DFT results

We ran DFT (r2SCAN) on Al₄Mo₂Tb (I4/mmm) and found that its mass per unit volume is 6.32 g/cm^3, its decomposition energy ΔE_d (compound minus competing phases) is 13 meV/atom and its total DOS at the Fermi energy is 0.46 per eV per atom. When Ga₃ZnZr₄ (Pmm2) is calculated with DFT (r2SCAN), the mass per unit volume is 6.91 g/cm^3, the decomposition energy ΔE_d (compound minus competing phases) is 28 meV/atom, the cohesive energy E_c is 4.69 eV/atom and the total DOS at the Fermi energy is 0.64 per eV per atom. When Ta2NbCo9 (R-3m) is calculated with DFT (r2SCAN), the mass per unit volume is 11.50 g/cm^3, the decomposition energy ΔE_d (compound minus competing phases) is 28 meV/atom, the cohesive energy E_c is 5.47 eV/atom and the total DOS at the Fermi energy is 0.74 per eV per atom. When CoFeNi₃ (Cm) is calculated with DFT (r2SCAN), the mass per unit volume is 8.92 g/cm^3, the decomposition energy ΔE_d (compound minus competing phases) is 55 meV/atom, the cohesive energy E_c is 4.72 eV/atom and the total DOS at the Fermi energy is 0.63 per eV per atom. We ran DFT (r2SCAN) on GeSe₄Zn₂ (I4̄2m) and found that its mass per unit volume is 5.02 g/cm^3, its decomposition energy ΔE_d (compound minus competing phases) is 10 meV/atom and its cohesive energy E_c is 3.03 eV/atom. When Sc2Co (I4/mcm) is calculated with r2SCAN+rVV10, the mass per unit volume is 4.45 g/cm^3, the decomposition energy ΔE_d (compound minus competing phases) is 68 meV/atom, the cohesive energy E_c is 4.60 eV/atom and the total DOS at the Fermi energy is 0.97 per eV per atom. We ran DFT (r2SCAN) on Zn2InSbO6 (R3) and found that its mass per unit volume is 6.79 g/cm^3, its decomposition energy ΔE_d (compound minus competing phases) is 13 meV/atom and its cohesive energy E_c is 4.17 eV/atom. We ran r2SCAN+rVV10 on K3Cu3As2 (R-3m) and found that its mass per unit volume is 3.99 g/cm^3, its decomposition energy ΔE_d (compound minus competing phases) is -6 meV/atom and its cohesive energy E_c is 3.04 eV/atom. When AgBi₅Nb₄O₁₈ (Cm) is calculated with r2SCAN+rVV10, the mass per unit volume is 8.07 g/cm^3, the decomposition energy ΔE_d (compound minus competing phases) is 2 meV/atom and the cohesive energy E_c is 5.51 eV/atom. We ran DFT (r2SCAN) on PdCdSb (F-43m) and found that its mass per unit volume is 8.61 g/cm^3, its decomposition energy ΔE_d (compound minus competing phases) is -31 meV/atom, its cohesive energy E_c is 2.95 eV/atom and its total DOS at the Fermi energy is 0.34 per eV per atom. We ran r2SCAN+rVV10 on Ga₂Mg₂S₃Se₂ (P3̄m1) and found that its mass per unit volume is 3.83 g/cm^3, its decomposition energy ΔE_d (compound minus competing phases) is 2 meV/atom and its cohesive energy E_c is 3.89 eV/atom. When 6H-Ba₃O₉Sb₂Zn is calculated with DFT (r2SCAN), the mass per unit volume is 6.65 g/cm^3, the decomposition energy ΔE_d (compound minus competing phases) is -32 meV/atom and the cohesive energy E_c is 4.87 eV/atom. When Ba₄Cu₂O₇ (Cmmm) is calculated with DFT (r2SCAN), the mass per unit volume is 5.24 g/cm^3, the decomposition energy ΔE_d (compound minus competing phases) is 105 meV/atom and the cohesive energy E_c is 4.77 eV/atom. We ran DFT (PBEsol) on Ti3Cr2Ge3 (P63/mcm) and found that its mass per unit volume is 6.85 g/cm^3, its decomposition energy ΔE_d (compound minus competing phases) is 34 meV/atom and its total DOS at the Fermi energy is 0.61 per eV per atom. When La₂N₂S (C2/c) is calculated with DFT (r2SCAN), the mass per unit volume is 5.86 g/cm^3, the decomposition energy ΔE_d (compound minus competing phases) is -45 meV/atom and the cohesive energy E_c is 5.87 eV/atom. We ran r2SCAN+rVV10 on AgCdGaTe3 (Cc) and found that its mass per unit volume is 5.88 g/cm^3, its decomposition energy ΔE_d (compound minus competing phases) is 15 meV/atom and its cohesive energy E_c is 2.85 eV/atom. When Cr₇Mn₁₆O₃₂Pt (P1̄) is calculated with hybrid DFT (HSE06), the mass per unit volume is 5.27 g/cm^3 and the decomposition energy ΔE_d (compound minus competing phases) is 36 meV/atom. When Li₂NiO₄Ti (P2/m) is calculated with r2SCAN+U, the mass per unit volume is 4.27 g/cm^3 and the decomposition energy ΔE_d (compound minus competing phases) is 38 meV/atom. When Ni3Sn-type lanthanum trialuminide is calculated with DFT (r2SCAN), the mass per unit volume is 4.08 g/cm^3, the decomposition energy ΔE_d (compound minus competing phases) is -29 meV/atom, the cohesive energy E_c is 4.16 eV/atom and the total DOS at the Fermi energy is 0.34 per eV per atom. When it is measured, the density is 4.12 g/cm³ (X-ray density). When B₆Cr₂Th (Immm) is calculated with DFT (r2SCAN), the mass per unit volume is 7.84 g/cm^3, the decomposition energy ΔE_d (compound minus competing phases) is -4 meV/atom, the cohesive energy E_c is 6.12 eV/atom and the total DOS at the Fermi energy is 0.29 per eV per atom. When Nb₄S₈Ti (P6₃/mmc) is calculated with DFT (r2SCAN), the mass per unit volume is 4.71 g/cm^3, the decomposition energy ΔE_d (compound minus competing phases) is -20 meV/atom, the cohesive energy E_c is 5.58 eV/atom and the total DOS at the Fermi energy is 0.22 per eV per atom. When NbTe₅ (Cmcm) is calculated with DFT (r2SCAN), the mass per unit volume is 5.88 g/cm^3, the decomposition energy ΔE_d (compound minus competing phases) is 48 meV/atom, the cohesive energy E_c is 3.23 eV/atom and the total DOS at the Fermi energy is 0.33 per eV per atom. We ran DFT (r2SCAN) on Cu64F (F-43m) (no spin) and found that its mass per unit volume is 9.06 g/cm^3, its cohesive energy E_c is 3.85 eV/atom and its total DOS at the Fermi energy is 0.243 per eV per atom. When GeSSe (I2₁2₁2₁) is calculated with r2SCAN+rVV10, the mass per unit volume is 4.04 g/cm^3, the decomposition energy ΔE_d (compound minus competing phases) is 4 meV/atom and the cohesive energy E_c is 3.63 eV/atom. When GeSSe (α) is measured, the density is 4 g/cm³.